amorphous In-Ga-Zn oxide (In:Ga:Zn = 4:1:1), O atom (bonded to 2 In and 1 Ga; to 3 In without the defect; 3.26 Å from the defect) at interstitial H (charge +1; as a hydroxyl; nearest metals Ga at 2.7 Å, Ga at 2.7 Å, In at 2.8 Å, In at 2.8 Å and In at 3.0 Å) | DFT-r2SCAN (remark: not checked against measurements; a learned potential made the glass; without the cell's charged background, about 0.2 eV higher per unit of positive charge; with the core hole its sign may differ) | initial-state oxygen 1s core-electron binding energy minus its mean value in the film without defects -0.45 eV | ΔEB(O 1s, initial state) with respect to the same site in the defect-free cell 0.36 eV
amorphous indium gallium zinc oxide with an atomic ratio of In:Ga:Zn = 10:1:1, O atom (bonded to 3 In and 1 Ga; 3.33 Å from the defect) at an O vacancy with one H 3.3 Å away (charge -1; as H on metal; the missing O was bonded to 2 Ga and 1 Zn; the metals nearest to the vacant site are Ga at 1.6 Å, In at 2.0 Å, Ga at 2.2 Å, Zn at 3.3 Å and In at 3.7 Å) | DFT-r2SCAN (remark: not checked against measurements; a learned potential made the glass; it may ionize in a larger cell; metals trap two of the electrons, and in HSE06 such forms are almost never as stable as charge +1; includes a lasting rearrangement of the glass; without the cell's charged background, about 0.2 eV higher per unit of positive charge; with the core hole its sign may differ) | initial-state oxygen 1s core-electron binding energy minus its mean value in the film without defects 0.59 eV | ΔEB(O 1s, initial state) with respect to the same site in the defect-free cell 0.15 eV
amorphous indium gallium oxide with an atomic In:Ga ratio of 1:2, O atom (bonded to 1 In and 2 Ga; 3.83 Å from the defect) at interstitial H (charge +1; as a hydroxyl; nearest metals Ga at 2.4 Å, Ga at 2.5 Å, In at 3.0 Å, Ga at 3.2 Å and Ga at 3.3 Å) | DFT-r2SCAN (remark: not checked against measurements; a learned potential made the glass; includes a lasting rearrangement of the glass; without the cell's charged background, about 0.2 eV higher per unit of positive charge; with the core hole its sign may differ) | initial-state oxygen 1s core-electron binding energy minus its mean value in the film without defects 0.38 eV | ΔEB(O 1s, initial state) with respect to the same site in the defect-free cell 0.26 eV
amorphous gallium zinc oxide with an atomic Ga:Zn ratio of 2:1, O atom (bonded to 2 Ga and 1 Zn; 2.69 Å from the defect) at an O vacancy (charge 0; the missing O was bonded to 3 Ga; nearest metals Ga at 1.3 Å, Ga at 1.8 Å, Ga at 2.9 Å, Zn at 3.4 Å and Ga at 3.5 Å) | DFT-r2SCAN (remark: not checked against measurements; a learned potential made the glass; includes a lasting rearrangement of the glass; with the core hole its sign may differ) | initial-state oxygen 1s core-electron binding energy minus its mean value in the film without defects -0.58 eV | ΔEB(O 1s, initial state) with respect to the same site in the defect-free cell -0.29 eV
amorphous indium gallium oxide with an atomic In:Ga ratio of 1:5, O atom (bonded to 3 Ga; 1.46 Å from the defect) at an O vacancy (charge +2; the missing O was bonded to 3 Ga; nearest metals Ga at 1.7 Å, Ga at 2.1 Å, Ga at 2.2 Å, Ga at 2.5 Å and Ga at 3.3 Å) | DFT-r2SCAN (remark: not checked against measurements; a learned potential made the glass; without the cell's charged background, about 0.2 eV higher per unit of positive charge; with the core hole its sign may differ) | initial-state oxygen 1s core-electron binding energy minus its mean value in the film without defects 0.35 eV | ΔEB(O 1s, initial state) with respect to the same site in the defect-free cell 0.61 eV
amorphous In-Zn oxide (In:Zn = 1:3), O atom (bonded to 4 Zn; 3.74 Å from the defect) at an O vacancy with one H 2.1 Å away (charge -1; as H on metal; the missing O was bonded to 2 In and 2 Zn; the metals nearest to the vacant site are Zn at 1.7 Å, In at 2.0 Å, Zn at 2.3 Å, In at 2.6 Å and Zn at 2.6 Å) | DFT-r2SCAN (remark: not checked against measurements; a learned potential made the glass; it may ionize in a larger cell; metals trap two of the electrons, and in HSE06 such forms are almost never as stable as charge +1; without the cell's charged background, about 0.2 eV higher per unit of positive charge; with the core hole its sign may differ) | initial-state oxygen 1s core-electron binding energy minus its mean value in the film without defects -0.20 eV | ΔEB(O 1s, initial state) with respect to the same site in the defect-free cell 0.02 eV
amorphous Ga-Zn oxide (Ga:Zn = 1:2), O atom (bonded to 1 Ga and 3 Zn; 1.97 Å from the defect) at an O vacancy (charge +2; the missing O was bonded to 1 Ga and 3 Zn; nearest metals Ga at 2.1 Å, Zn at 2.3 Å, Zn at 2.4 Å, Zn at 2.5 Å and Zn at 3.2 Å) | DFT-r2SCAN (remark: not checked against measurements; a learned potential made the glass; without the cell's charged background, about 0.2 eV higher per unit of positive charge; with the core hole its sign may differ) | initial-state oxygen 1s core-electron binding energy minus its mean value in the film without defects 0.84 eV | ΔEB(O 1s, initial state) with respect to the same site in the defect-free cell 1.04 eV
amorphous indium gallium zinc oxide with an atomic ratio of In:Ga:Zn = 3:1:1, O atom (bonded to 3 In; 1.88 Å from the defect) at interstitial H (charge +1; as a hydroxyl; nearest metals In at 2.4 Å, Zn at 2.5 Å, Zn at 2.6 Å, In at 2.6 Å and In at 2.6 Å) | DFT-r2SCAN (remark: not checked against measurements; a learned potential made the glass; without the cell's charged background, about 0.2 eV higher per unit of positive charge; with the core hole its sign may differ) | initial-state oxygen 1s core-electron binding energy minus its mean value in the film without defects 0.33 eV | ΔEB(O 1s, initial state) with respect to the same site in the defect-free cell 0.28 eV
amorphous indium zinc oxide with an atomic In:Zn ratio of 1:2, O atom (bonded to 1 In and 3 Zn; 3.09 Å from the defect) at an O vacancy holding two H (charge 0; as two H on metals; the missing O was bonded to 2 In and 2 Zn; nearest metals Zn at 1.9 Å, In at 2.4 Å, Zn at 2.6 Å, In at 2.8 Å and Zn at 3.0 Å) | DFT-r2SCAN (remark: not checked against measurements; a learned potential made the glass; with the core hole its sign may differ) | initial-state oxygen 1s core-electron binding energy minus its mean value in the film without defects 0.27 eV | ΔEB(O 1s, initial state) with respect to the same site in the defect-free cell 0.02 eV
amorphous indium gallium zinc oxide with an atomic ratio of In:Ga:Zn = 1:1:2, O atom (bonded to 4 Zn; 3.55 Å from the defect) at interstitial H (charge -1; as a hydroxyl; nearest metals Zn at 2.5 Å, Ga at 2.5 Å, Zn at 2.6 Å, Ga at 2.7 Å and Zn at 2.8 Å) | DFT-r2SCAN (remark: not checked against measurements; a learned potential made the glass; metals trap two of the electrons, and in HSE06 such forms are almost never as stable as charge +1; includes a lasting rearrangement of the glass; without the cell's charged background, about 0.2 eV higher per unit of positive charge; with the core hole its sign may differ) | initial-state oxygen 1s core-electron binding energy minus its mean value in the film without defects -0.25 eV | ΔEB(O 1s, initial state) with respect to the same site in the defect-free cell 0.03 eV
amorphous In-Ga-Zn oxide (In:Ga:Zn = 3:1:2), O atom (bonded to 3 In and 1 Ga; 3.23 Å from the defect) at an O vacancy holding one H (charge -1; as H on metal; the missing O was bonded to 1 In and 2 Zn; nearest metals Zn at 1.8 Å, In at 1.9 Å, Zn at 1.9 Å, In at 3.1 Å and Ga at 3.5 Å) | DFT-r2SCAN (remark: not checked against measurements; a learned potential made the glass; it may ionize in a larger cell; metals trap two of the electrons, and in HSE06 such forms are almost never as stable as charge +1; without the cell's charged background, about 0.2 eV higher per unit of positive charge; with the core hole its sign may differ) | initial-state oxygen 1s core-electron binding energy minus its mean value in the film without defects -0.01 eV | ΔEB(O 1s, initial state) with respect to the same site in the defect-free cell 0.03 eV
InGaZnO4 quenched into the amorphous state at 270 K ps⁻¹, O atom (of a hydroxyl; neighbours In at 2.10 Å (which has 5 O), Zn at 2.14 Å (4 O), Zn at 2.23 Å (4 O); H at 0.975 Å; 0.97 Å from the defect) at interstitial H (charge +1; as a hydroxyl; nearest metals Zn at 2.3 Å, Zn at 2.6 Å, In at 2.7 Å, Ga at 2.7 Å and Zn at 2.7 Å) | DFT-r2SCAN (remark: not checked against measurements; a learned potential made the glass; without the cell's charged background, about 0.2 eV higher per unit of positive charge; with the core hole its sign may differ) | initial-state oxygen 1s core-electron binding energy minus its mean value in the film without defects 0.89 eV | ΔEB(O 1s, initial state) with respect to the same site in the defect-free cell 1.04 eV